DFT results

Task: estimate the ωB97M-V/C-PCM//B3LYP-D4 result for the aqueous cleavage of the Si-N bond of Si(NHSiH3)3-NH2 (a cluster model of silicon nitride) by HO2⁻ (keeping its O-O bond) (plus 3 explicit H2O, etchant conc. 1 M, proceeding associatively) (remark: this method missed its lab check).
Answer: Gibbs energy of the third intermediate relative to the separated reactants (adduct, 25 °C) 26.8 kJ/mol, Gibbs energy of the fourth transition state relative to the separated reactants (Si-N breaks, 25 °C) 30.2 kJ/mol and Gibbs energy of the product complex relative to the separated reactants (25 °C) -22.1 kJ/mol

Q: What does ωB97M-V/C-PCM//B3LYP-D4 give for the Ti(OH)3-OSi(OH)3 + HF2⁻ reaction in water (Ti–O bond breaking, Ti silicate cluster model) (extra explicit waters: 3, etchant: 1 M, path: new group binds to the metal first) (remark: this method missed its lab check; includes the metal's uptake of water; the metal may hold too few waters; forms with a further bridge, which can be much lower, were left out)?
A: The Gibbs energy of the third intermediate relative to the separated reactants (with the bond whole and a new group other than water on the metal, 25 °C) is -31.4 kJ/mol, the Gibbs energy of the fourth transition state relative to the separated reactants (Ti-O breaks, 25 °C) is -22.3 kJ/mol and the Gibbs energy of the product complex relative to the separated reactants (25 °C) is -46.9 kJ/mol.

Q: What does PBE0-D3(BJ)/SMD//B3LYP-D4 give for the aqueous cleavage of the Si-O bond of SiF3-OSi(CH3)3 (a cluster model of a silylated oxide or low-k film) by HF with H3O⁺ (associative reaction path, 1 M etchant as a preformed complex, 3 added explicit waters) (remark: this method missed its lab check)?
A: The Gibbs energy of the third intermediate relative to the separated reactants (adduct, 25 °C) is 30.0 kJ/mol, the Gibbs energy of the fourth transition state relative to the separated reactants (Si-O breaks, 25 °C) is 51.1 kJ/mol and the Gibbs energy of the product complex relative to the separated reactants (25 °C) is 32.1 kJ/mol.

Q: What does ωB97M-V/C-PCM//B3LYP-D4 give for the reaction of the HF2⁻ anion with Ge(OH)F2–OGe(OH)3 (model compound for GeO2) that cleaves the Ge–O linkage in water (plus 3 explicit H2O, etchant conc. 1 M, proceeding associatively) (remark: this method missed its lab check)?
A: The Gibbs energy of the third intermediate relative to the separated reactants (adduct, 25 °C) is -58.7 kJ/mol, the Gibbs energy of the fourth transition state relative to the separated reactants (Ge-O breaks, 25 °C) is -37.7 kJ/mol and the Gibbs energy of the product complex relative to the separated reactants (25 °C) is -62.9 kJ/mol.

Q: What does PBE0-D3(BJ)/SMD//B3LYP-D4 give for the Si-N bond-breaking reaction in wet etching of silicon nitride by aqueous F⁻ (cluster model Si(NHSiH3)F2-NHSiH3) (plus 3 explicit H2O, etchant conc. 1 M, proceeding associatively) (remark: this method missed its lab check)?
A: The Gibbs energy of the third intermediate relative to the separated reactants (adduct, 25 °C) is 14.2 kJ/mol, the Gibbs energy of the fourth transition state relative to the separated reactants (Si-N breaks, 25 °C) is 21.2 kJ/mol and the Gibbs energy of the product complex relative to the separated reactants (25 °C) is -25.9 kJ/mol.

Q: What does ωB97M-V/SMD//B3LYP-D4 give for Si–N scission by HF2⁻(aq) in SiH(NH2)2-NHSiH3 (H-rich nitride/polysilazane cluster model) (plus 3 explicit H2O, etchant conc. 1 M, proceeding associatively) (remark: this method missed its lab check)?
A: The Gibbs energy of the third intermediate relative to the separated reactants (adduct, 25 °C) is 18.1 kJ/mol, the Gibbs energy of the fourth transition state relative to the separated reactants (Si-N breaks, 25 °C) is 28.5 kJ/mol and the Gibbs energy of the product complex relative to the separated reactants (25 °C) is -46.6 kJ/mol.

Task: estimate the PBE0-D3(BJ)/SMD//B3LYP-D4 result for H2SO4-promoted Si–N hydrolysis of the silicon nitride model cluster Si(NHSiH3)2(OH)-NHSiH3 in water (associative reaction path, 1 M etchant as a preformed complex, 3 added explicit waters) (remark: this method missed its lab check).
Answer: Gibbs energy of the third intermediate relative to the separated reactants (adduct, 25 °C) -0.6 kJ/mol, Gibbs energy of the fourth transition state relative to the separated reactants (Si-N breaks, 25 °C) 10.6 kJ/mol and Gibbs energy of the product complex relative to the separated reactants (25 °C) -44.5 kJ/mol

Q: What does r²SCAN-D4/SMD//B3LYP-D4 give for aqueous-phase Si–O bond cleavage by H2O in the SiF3-OGe(OH)3 model cluster for the oxide of SiGe (associative reaction in pure water with 3 more waters included explicitly) (remark: this method missed its lab check)?
A: The Gibbs energy of the third intermediate relative to the separated reactants (adduct, 25 °C) is 8.9 kJ/mol, the Gibbs energy of the fourth transition state relative to the separated reactants (Si-O breaks, 25 °C) is 21.3 kJ/mol and the Gibbs energy of the product complex relative to the separated reactants (25 °C) is 2.3 kJ/mol.

Q: What does LC-ωPBE-D3(BJ)/SMD//B3LYP-D4 give for the aqueous cleavage of the B-N bond of B(NH2)(OH)-NHB(NH2)2 (a cluster model of boron nitride) by acid hydrolysis with H3O⁺ (plus 3 explicit H2O, etchant conc. 1 M, proceeding associatively) (remark: this method missed its lab check)?
A: The Gibbs energy of the third intermediate relative to the separated reactants (adduct, 25 °C) is -53.1 kJ/mol, the Gibbs energy of the fourth transition state relative to the separated reactants (B-N breaks, 25 °C) is -5.4 kJ/mol and the Gibbs energy of the product complex relative to the separated reactants (25 °C) is -32.8 kJ/mol.

Q: What does PBE0-D3(BJ)/SMD//B3LYP-D4 give for the aqueous cleavage of the Si-O bond of Si(OSiH3)2(OH)-OSiH3 (a cluster model of SiO2) by NH2O⁻ (3 further explicit waters, etchant at 1 mol/L, associative path) (remark: this method missed its lab check)?
A: The Gibbs energy of the third intermediate relative to the separated reactants (adduct, 25 °C) is -1.0 kJ/mol, the Gibbs energy of the fourth transition state relative to the separated reactants (Si-O breaks, 25 °C) is 35.2 kJ/mol and the Gibbs energy of the product complex relative to the separated reactants (25 °C) is -10.9 kJ/mol.

Task: estimate the PBE0-D3(BJ)/SMD//B3LYP-D4 result for the aqueous cleavage of the Si-O bond of SiF3-OSi(CH3)3 (a cluster model of a silylated oxide or low-k film) by acid hydrolysis with H3O⁺ (plus 3 explicit H2O, etchant conc. 1 M, proceeding associatively) (remark: this method missed its lab check; a structure keeps a stray imaginary mode).
Answer: Gibbs energy of the third intermediate relative to the separated reactants (adduct, 25 °C) 54.3 kJ/mol

Task: estimate the PBE0-D3(BJ)/SMD//B3LYP-D4 result for the aqueous cleavage of the Si-N bond of Si(OH)-NH at a corner of the cage Si4(NH)6, whose other corners bear H (a cluster model of silicon nitride) by water (helped by H3PO4) (3 further explicit waters, etchant at 1 mol/L, associative path) (remark: this method missed its lab check).
Answer: Gibbs energy of the third intermediate relative to the separated reactants (adduct, 25 °C) -13.9 kJ/mol, Gibbs energy of the fourth transition state relative to the separated reactants (2 H transfers, 25 °C) -17.7 kJ/mol, Gibbs energy of the fourth intermediate relative to the separated reactants (adduct, 25 °C) -26.3 kJ/mol, Gibbs energy of the fifth intermediate relative to the separated reactants (adduct, 25 °C) -21.1 kJ/mol and Gibbs energy of the product complex relative to the separated reactants (25 °C) -114.9 kJ/mol

Q: What does ωB97M-V/C-PCM//B3LYP-D4 give for the aqueous cleavage of the Si-O bond of Si(NH2)2(OH)-OSiH3 (a cluster model of silicon oxynitride) by HF2⁻ (3 further explicit waters, etchant at 1 mol/L, associative path) (remark: this method missed its lab check)?
A: The Gibbs energy of the third intermediate relative to the separated reactants (adduct, 25 °C) is -25.7 kJ/mol, the Gibbs energy of the fourth transition state relative to the separated reactants (Si-O breaks, 25 °C) is 46.2 kJ/mol and the Gibbs energy of the product complex relative to the separated reactants (25 °C) is -12.3 kJ/mol.

Q: What does ωB97M-V/C-PCM//B3LYP-D4 give for the aqueous cleavage of the Sb-O bond of Sb(OH)2-OSb(OH)2 (a cluster model of the native oxide of a III-V compound of Sb) by F⁻ (plus 3 explicit H2O, etchant conc. 1 M, proceeding associatively) (remark: this method missed its lab check)?
A: The Gibbs energy of the third intermediate relative to the separated reactants (adduct, 25 °C) is 39.6 kJ/mol and the Gibbs energy of the product complex relative to the separated reactants (25 °C) is 12.4 kJ/mol.

Task: estimate the ωB97M-V/SMD//B3LYP-D4 result for the combined attack of HF(aq) and H3O⁺(aq) that cleaves the Si–N bond in silicon nitride modeled as the cluster Si(NH2)F2-NHSiH3 (associative reaction path, 1 M etchant as a preformed complex, 3 added explicit waters) (remark: this method missed its lab check).
Answer: Gibbs energy of the third intermediate relative to the separated reactants (adduct, 25 °C) -49.7 kJ/mol, Gibbs energy of the fourth transition state relative to the separated reactants (Si-F forms and 2 H transfers, 25 °C) -30.2 kJ/mol, Gibbs energy of the fourth intermediate relative to the separated reactants (adduct, 25 °C) -98.1 kJ/mol, Gibbs energy of the fifth transition state relative to the separated reactants (Si-N breaks, 25 °C) -54.2 kJ/mol and Gibbs energy of the product complex relative to the separated reactants (25 °C) -110.4 kJ/mol

Task: estimate the r²SCAN-D4/SMD//B3LYP-D4 result for F⁻-promoted Si–O bond hydrolysis of the SiO2 cluster model Si(OSiH3)(OH)2-OSiH3 in water (plus 3 explicit H2O, etchant conc. 1 M, proceeding associatively) (remark: this method missed its lab check).
Answer: Gibbs energy of the third intermediate relative to the separated reactants (adduct, 25 °C) 58.7 kJ/mol, Gibbs energy of the fourth transition state relative to the separated reactants (Si-O breaks, 25 °C) 63.4 kJ/mol and Gibbs energy of the product complex relative to the separated reactants (25 °C) 9.2 kJ/mol

Task: estimate the ωB97M-V/C-PCM//B3LYP-D4 result for the aqueous cleavage of the Si-N bond of SiF2-NH in the ring SiF2NH(SiH2NH)2 (a cluster model of silicon nitride) by water (3 further explicit waters, in pure water, associative path) (remark: this method missed its lab check).
Answer: Gibbs energy of the third intermediate relative to the separated reactants (adduct, 25 °C) 7.4 kJ/mol, Gibbs energy of the fourth transition state relative to the separated reactants (Si-N breaks, 25 °C) 9.0 kJ/mol and Gibbs energy of the product complex relative to the separated reactants (25 °C) -38.8 kJ/mol

Q: What does LC-ωPBE-D3(BJ)/SMD//B3LYP-D4 give for the Si-N bond-breaking reaction in wet etching of silicon nitride by aqueous F⁻ (cluster model Si(NH2)2F-NHSiH3) (plus 6 explicit H2O, etchant conc. 1 M, proceeding associatively) (remark: this method missed its lab check)?
A: The Gibbs energy of the third intermediate relative to the separated reactants (adduct, 25 °C) is -28.4 kJ/mol, the Gibbs energy of the fourth transition state relative to the separated reactants (2 H transfers, 25 °C) is 25.7 kJ/mol, the Gibbs energy of the fourth intermediate relative to the separated reactants (adduct, 25 °C) is -7.7 kJ/mol, the Gibbs energy of the fifth transition state relative to the separated reactants (Si-F forms and H transfer, 25 °C) is 31.9 kJ/mol, the Gibbs energy of the fifth intermediate relative to the separated reactants (adduct, 25 °C) is -8.2 kJ/mol and the Gibbs energy of the sixth intermediate relative to the separated reactants (adduct, 25 °C) is -4.4 kJ/mol.

Task: estimate the PBE0-D3(BJ)/SMD//B3LYP-D4 result for the aqueous cleavage of the Si-N bond of Si(NH2)3-N(SiH3)2 (a cluster model of silicon nitride) by HF (3 further explicit waters, etchant at 1 mol/L, associative path) (remark: this method missed its lab check).
Answer: Gibbs energy of the third intermediate relative to the separated reactants (adduct, 25 °C) -46.1 kJ/mol, Gibbs energy of the fourth transition state relative to the separated reactants (2 H transfers, 25 °C) 18.0 kJ/mol, Gibbs energy of the fourth intermediate relative to the separated reactants (adduct, 25 °C) 16.7 kJ/mol and Gibbs energy of the product complex relative to the separated reactants (25 °C) -72.1 kJ/mol

Q: What does ωB97M-V/C-PCM//B3LYP-D4 give for the aqueous cleavage of the Si-N bond of Si(OH)3-NHSiH3 (a cluster model of silicon nitride) by HO2⁻ (keeping its O-O bond) (3 further explicit waters, etchant at 1 mol/L, associative path) (remark: this method missed its lab check)?
A: The Gibbs energy of the third intermediate relative to the separated reactants (adduct, 25 °C) is 18.4 kJ/mol and the Gibbs energy of the product complex relative to the separated reactants (25 °C) is -28.6 kJ/mol.

Q: What does ωB97M-V/SMD//B3LYP-D4 give for the aqueous cleavage of the Si-O bond of SiF3-OB(OH)3⁻ (a cluster model of borosilicate glass) by HF2⁻ (3 further explicit waters, etchant at 1 mol/L, associative path) (remark: this method missed its lab check; continuum solvation is poor at so high a charge)?
A: The Gibbs energy of the third intermediate relative to the separated reactants (adduct, 25 °C) is -11.4 kJ/mol, the Gibbs energy of the fourth transition state relative to the separated reactants (Si-O breaks, 25 °C) is 12.0 kJ/mol and the Gibbs energy of the product complex relative to the separated reactants (25 °C) is -34.3 kJ/mol.

Q: What does r²SCAN-D4/SMD//B3LYP-D4 give for the Si-N bond-breaking reaction in wet etching of silicon nitride by aqueous F⁻ (cluster model Si(OH)F2-NHSiH3) (plus 3 explicit H2O, etchant conc. 1 M, proceeding associatively) (remark: this method missed its lab check)?
A: The Gibbs energy of the third intermediate relative to the separated reactants (adduct, 25 °C) is -13.6 kJ/mol, the Gibbs energy of the fourth transition state relative to the separated reactants (Si-N breaks, 25 °C) is -2.1 kJ/mol and the Gibbs energy of the product complex relative to the separated reactants (25 °C) is -38.3 kJ/mol.

Task: estimate the r²SCAN-D4/SMD//B3LYP-D4 result for aqueous-phase silicon–nitrogen bond scission by HF2⁻ in silicon oxynitride modeled as the Si(OSiH3)2(NH2)-NHSiH3 cluster (plus 3 explicit H2O, etchant conc. 1 M, proceeding associatively) (remark: this method missed its lab check).
Answer: Gibbs energy of the third intermediate relative to the separated reactants (adduct, 25 °C) -8.8 kJ/mol, Gibbs energy of the fourth transition state relative to the separated reactants (H transfer, 25 °C) 0.6 kJ/mol, Gibbs energy of the fourth intermediate relative to the separated reactants (adduct, 25 °C) 8.9 kJ/mol, Gibbs energy of the fifth transition state relative to the separated reactants (Si-N breaks, 25 °C) 9.6 kJ/mol and Gibbs energy of the product complex relative to the separated reactants (25 °C) -55.3 kJ/mol

Task: estimate the LC-ωPBE-D3(BJ)/SMD//B3LYP-D4 result for the attack by water, facilitated by aqueous H2PO4⁻, that cleaves the Si–N linkage of a Si(NH2)3-NHSiH3 cluster representing silicon nitride (plus 3 explicit H2O, etchant conc. 1 M, proceeding associatively) (remark: this method missed its lab check).
Answer: Gibbs energy of the third intermediate relative to the separated reactants (adduct, 25 °C) -26.0 kJ/mol, Gibbs energy of the fourth transition state relative to the separated reactants (Si-N breaks, 25 °C) -6.2 kJ/mol and Gibbs energy of the product complex relative to the separated reactants (25 °C) -23.3 kJ/mol